{"compound": "Pd2Au2Al", "space_group": "I4/mmm", "system": "Sn substituting for Al, 1 in 5", "method": "DFT-LDA", "density of states within about 0.4 eV of the Fermi level [states/eV per atom]": 0.327}